Calculated properties

formula, space group, system, functional, remark, result
a-ZrO2-coated a-Al2O3, -, Zr atom (bonded to 6 O at 2.10 to 2.22 Å; 2.2 Å from the defect's centre; 2.6 Å into the amorphous ZrO2 from the interface) at an O vacancy (charge 0; 1.9 Å into the amorphous ZrO2 from the interface) in a stack, r2SCAN ΔSCF on HSE06 geometries, atoms' shifts narrowly missed their lab check; one small model of the interface, Zr 3d BE shift vs. the same atom without the defect -0.99 eV
quartz (SiO2), "P3_221, #154", "magnesium-for-silicon substitution complexed with a zirconium-for-silicon substitution, charge -2, atom: Zr with 4 O at 1.84 to 2.00 Å, part of the defect", PBEsol ΔSCF on r2SCAN geometries, "such values missed their lab check, which had only other elements", Zr 3d core-level binding energy shift relative to substitutional Zr on the Si site in charge state 0 -2.48 eV
cubic Y2O3, -, "aluminum-for-yttrium substitution complexed with a zirconium-for-yttrium substitution, charge -1, on the Y site with 6 O at 2.25 to 2.33 Å, atom: Zr with 6 O at 2.01 to 2.23 Å, part of the defect", r2SCAN ΔSCF, "such values missed their lab check, which had only other elements; less sure, as charge may have moved towards the hole", Zr 3d core-level binding energy shift relative to substitutional Zr on the Y site in charge state +1 -0.92 eV; final-state contribution to the Zr 3d core-level shift relative to Zr on the Y site in charge state +1 -0.30 eV
HfZrO4, Pc, "Sr on Hf's site next to a vacancy of O, polar orthorhombic phase, Hf and Zr in alternate (001) planes, charge 0, on the O site with 2 Hf at 2.04 to 2.13 Å and 1 Zr at 2.17 Å, atom: Zr with 6 O at 2.01 to 2.18 Å, 2.4 Å from the defect", HSE06 ΔSCF on r2SCAN geometries, "such values missed their lab check, which had only other elements", Zr 3d binding energy shift with respect to the pristine bulk 0.05 eV
orthorhombic Hf0.5Zr0.5O2(100) on amorphous SiO2, -, Zr atom (bonded to 6 O at 2.03 to 2.49 Å and 1 N at 2.06 Å; bonded to the added N; 1.4 Å into the orthorhombic Hf0.5Zr0.5O2 from the interface) at an O vacancy with added N (charge -1; 0.3 Å into the orthorhombic Hf0.5Zr0.5O2 from the interface) in a stack, PBEsol ΔSCF on HSE06 geometries, atoms' shifts narrowly missed their lab check; one small model of the interface; the alloy is an ordered stand-in, "Zr 3d core-level shift vs. the average line in pristine orthorhombic Hf0.5Zr0.5O2 -0.53 eV; initial-state term of the Zr 3d binding-energy shift relative to the average line in the orthorhombic Hf0.5Zr0.5O2 without the defect -0.55 eV; Zr 3d ΔBE, final-state part (ref. mean line inside defect-free o-Hf0.5Zr0.5O2) 0.02 eV"
monoclinic HfO2, "P2_1/c, #14", "lutetium-for-hafnium substitution complexed with a zirconium-for-hafnium substitution, charge -1, atom: Zr with 7 O at 2.00 to 2.28 Å, part of the defect", r2SCAN ΔSCF, "such values missed their lab check, which had only other elements", Zr 3d core-level binding energy shift relative to substitutional Zr on the Hf site in charge state 0 -0.28 eV; initial-state contribution to the Zr 3d core-level shift relative to substitutional Zr on the Hf site in charge state 0 -0.32 eV; final-state contribution to the Zr 3d core-level shift relative to Zr on the Hf site in charge state 0 0.04 eV
zircon-type ZrSiO4, -, "oxygen vacancy defect complexed with a hydrogen interstitial defect, charge -1, atom: Zr with 1 H at 1.93 Å and 7 O at 2.17 to 2.53 Å, 1.8 Å from the defect", r2SCAN ΔSCF, "such values missed their lab check, which had only other elements", Zr 3d binding energy shift with respect to the pristine bulk -1.51 eV; initial-state Zr 3d binding-energy shift with respect to the pristine crystal -0.83 eV; ΔEB(Zr 3d) due to final-state effects (vs. the pristine host) -0.68 eV
orthorhombic Hf0.5Zr0.5O2 between TiN(111) electrodes, -, Zr atom (bonded to 6 O at 2.07 to 2.31 Å and 1 F at 2.16 Å; bonded to the added F; 2.8 Å into the orthorhombic Hf0.5Zr0.5O2 from the electrode's outer plane that the polarization points towards) at interstitial F (1.1 Å outside the electrode's outer plane that the polarization points towards) in a stack, r2SCAN ΔSCF, "atoms' shifts narrowly missed their lab check; one small model of the interface; the stack's own moments are left out; without the defect, a final state screened by an electron from the metal, up to 1 eV under the poorly screened one; a final state screened by an electron from the metal, up to 1 eV under the poorly screened one", Zr 3d BE shift vs. the same atom without the defect 0.52 eV
monoclinic ZrO2, P21/c, "Os on Zr's site, charge -2, atom: Zr with 7 O at 2.03 to 2.45 Å and 1 Os at 2.79 Å, 2.8 Å from the defect", r2SCAN ΔSCF, "such values missed their lab check, which had only other elements", Zr 3d binding energy shift with respect to the pristine bulk -1.10 eV; initial-state Zr 3d binding-energy shift with respect to the pristine crystal -0.61 eV; ΔEB(Zr 3d) due to final-state effects (vs. the pristine host) -0.49 eV
wurtzite AlN, -, "zirconium-for-aluminum substitution complexed with an aluminum vacancy defect, charge -2, atom: Zr with 5 N at 1.93 to 2.48 Å, part of the defect", PBEsol ΔSCF on r2SCAN geometries, "such values missed their lab check, which had only other elements", Zr 3d core-level binding energy shift relative to substitutional Zr on the Al site in charge state +1 -1.77 eV